formula, space group, theory, result, experimental value
Rb2K2SeS4, Cmm2, PBE, D_calc 2.514 g/cm^3; ⟨dNN⟩ 2.798 Å; a-axis lattice constant 9.374 Å; unit cell dimension b 9.542 Å; lattice constant c 6.739 Å; Rb–neighbour distance averaged over the 7 closest atoms 3.424 Å, -
Al3GaO6, Pm, PBEsol, D_calc 4.386 g/cm^3; ⟨dNN⟩ 1.875 Å; a-axis lattice constant 5.286 Å; unit cell dimension b 3.043 Å; lattice constant c 6.068 Å; interaxial angle β in the conventional cell 106.9 °, -
CsK3Li2La2Cl12, "P-4m2, no. 115", PBE, D_calc 2.628 g/cm^3; ⟨dNN⟩ 2.833 Å; a-axis lattice constant 7.562 Å; lattice constant c 10.69 Å; Cs–neighbour distance averaged over the 12 closest atoms 3.811 Å; K–neighbour distance averaged over the 12 closest atoms 3.772 Å, -
Mg2Ge2AsP3, "C2, no. 5", PBE, D_calc 3.222 g/cm^3; ⟨dNN⟩ 2.420 Å; a-axis lattice constant 12.32 Å; unit cell dimension b 5.832 Å; lattice constant c 5.877 Å; interaxial angle β in the conventional cell 118.0 °, -
ordered InSb0.25As0.75, "Cm, no. 8", r2SCAN, D_calc 5.552 g/cm^3; ⟨dNN⟩ 2.669 Å; a-axis lattice constant 15.24 Å; unit cell dimension b 8.804 Å; lattice constant c 7.622 Å; interaxial angle β in the conventional cell 109.5 °, -
indium aluminum gallium nitride (In4AlGa3N8), "Pm, no. 6", PBE, D_calc 6.126 g/cm^3; ⟨dNN⟩ 2.012 Å; a-axis lattice constant 5.886 Å; unit cell dimension b 3.377 Å; lattice constant c 11.01 Å; interaxial angle β in the conventional cell 90.20 °, -
Ag3AsO4, "P-43n, no. 218", PBEsol, D_calc 6.799 g/cm^3; ⟨dNN⟩ 1.951 Å; a-axis lattice constant 6.091 Å, "density 6.657 g/cm³ (298 K), a = 6.132 Å (H2_1, 90 K, diffraction)"
Al4GaP4Sb, "Cm, no. 8", PBE, D_calc 3.128 g/cm^3; ⟨dNN⟩ 2.411 Å; a-axis lattice constant 20.77 Å; unit cell dimension b 3.992 Å; lattice constant c 5.630 Å; interaxial angle β in the conventional cell 105.7 °, -
hafnium tantalum carbide (HfTa2C3), "Immm, no. 71", PBE, D_calc 13.75 g/cm^3; ⟨dNN⟩ 2.253 Å; a-axis lattice constant 3.200 Å; unit cell dimension b 4.530 Å; lattice constant c 9.604 Å; Ta–neighbour distance averaged over the 6 closest atoms 2.256 Å, -
SnPbSi3Ge5, "P1, no. 1", r2SCAN, D_calc 5.280 g/cm^3; ⟨dNN⟩ 2.457 Å; a-axis lattice constant 5.805 Å; unit cell dimension b 7.075 Å; lattice constant c 7.112 Å; Sn–neighbour distance averaged over the 4 closest atoms 2.634 Å, -
InGa2PAs2, "Imm2, no. 44", PBE, D_calc 4.910 g/cm^3; ⟨dNN⟩ 2.452 Å; a-axis lattice constant 4.113 Å; unit cell dimension b 12.29 Å; lattice constant c 5.821 Å; Ga–neighbour distance averaged over the 4 closest atoms 2.469 Å, -
Y4BiSbS3, "P-6m2, no. 187", PBEsol, D_calc 5.375 g/cm^3; ⟨dNN⟩ 2.791 Å; a-axis lattice constant 8.371 Å; lattice constant c 7.967 Å; Sb–neighbour distance averaged over the 6 closest atoms 3.132 Å; Bi–neighbour distance averaged over the 6 closest atoms 3.132 Å, -
In2AlGaP3As, "Cm, no. 8", r2SCAN, D_calc 4.366 g/cm^3; ⟨dNN⟩ 2.431 Å; a-axis lattice constant 13.41 Å; unit cell dimension b 4.040 Å; lattice constant c 7.046 Å; interaxial angle β in the conventional cell 99.96 °, -
ordered Sn0.25Ge0.75O2, "C2, no. 5", PBEsol, D_calc 4.185 g/cm^3; ⟨dNN⟩ 1.774 Å; a-axis lattice constant 6.991 Å; unit cell dimension b 7.000 Å; lattice constant c 7.533 Å; interaxial angle β in the conventional cell 90.13 °, -
Sr-Li compound SrLi, "Pm-3m, no. 221", PBEsol, D_calc 2.135 g/cm^3; ⟨dNN⟩ 3.628 Å; Sr–neighbour distance averaged over the 8 closest atoms 3.628 Å; Li–neighbour distance averaged over the 8 closest atoms 3.628 Å, -
HfNbW4Zr2Si8, "Pm, no. 6", r2SCAN, D_calc 9.497 g/cm^3; ⟨dNN⟩ 2.551 Å; a-axis lattice constant 6.188 Å; unit cell dimension b 4.038 Å; lattice constant c 9.901 Å; interaxial angle β in the conventional cell 92.16 °, -
ordered Hf0.5Ti0.5Te2, "C2/m, no. 12", PBE+D3(BJ), D_calc 7.581 g/cm^3; ⟨dNN⟩ 2.792 Å; a-axis lattice constant 14.52 Å; unit cell dimension b 3.791 Å; lattice constant c 6.568 Å; interaxial angle β in the conventional cell 116.7 °, -
zinc fluoride (ZnF2), "P6_222, no. 180", r2SCAN, D_calc 2.532 g/cm^3; ⟨dNN⟩ 1.898 Å; a-axis lattice constant 5.974 Å; lattice constant c 6.580 Å; Zn–neighbour distance averaged over the 4 closest atoms 1.898 Å, "ZnF2 (rutile, P42/mnm): density 4.95 g/cm³ (296 K, X-ray density)"
ordered Mg0.5Zn0.5O, "P4/mmm, no. 123", PBE, D_calc 5.101 g/cm^3; ⟨dNN⟩ 2.144 Å; Mg–neighbour distance averaged over the 6 closest atoms 2.148 Å; Zn–neighbour distance averaged over the 6 closest atoms 2.148 Å, -
Fe-Ru compound Fe3Ru, "Imm2, no. 44", PBEsol, D_calc 10.33 g/cm^3; ⟨dNN⟩ 2.429 Å; a-axis lattice constant 2.527 Å; unit cell dimension b 7.896 Å; lattice constant c 4.328 Å; Ru–neighbour distance averaged over the 12 closest atoms 2.486 Å, -
Na2Bi2SO3, "Imm2, no. 44", r2SCAN, D_calc 5.604 g/cm^3; ⟨dNN⟩ 2.330 Å; a-axis lattice constant 4.668 Å; unit cell dimension b 4.736 Å; lattice constant c 14.58 Å; S–neighbour distance averaged over the 6 closest atoms 3.014 Å, -
cadmium zinc mercury sulfide (Cd9Zn2HgS12), "Cm, no. 8", r2SCAN, D_calc 4.891 g/cm^3; ⟨dNN⟩ 2.466 Å; a-axis lattice constant 15.17 Å; unit cell dimension b 12.31 Å; lattice constant c 7.110 Å; interaxial angle β in the conventional cell 117.9 °, -
In2Al5GaN2As6, "Cm, no. 8", PBE, D_calc 4.461 g/cm^3; ⟨dNN⟩ 2.225 Å; a-axis lattice constant 11.00 Å; unit cell dimension b 7.916 Å; lattice constant c 7.798 Å; interaxial angle β in the conventional cell 90.08 °, -
SrPbZrTiO6, "Pmm2, no. 25", PBE, D_calc 6.333 g/cm^3; ⟨dNN⟩ 2.068 Å; a-axis lattice constant 5.681 Å; unit cell dimension b 5.705 Å; lattice constant c 4.287 Å; Ti–neighbour distance averaged over the 5 closest atoms 1.938 Å, -